| Formula | Space group | Theory | Volume [Å3/atom] |
|---|---|---|---|
| Fe₄RhAu | F4̄3m, no. 216 | r2SCAN | 13.1 |
| PbPuF6 | R-3m | r2SCAN | 24.4 |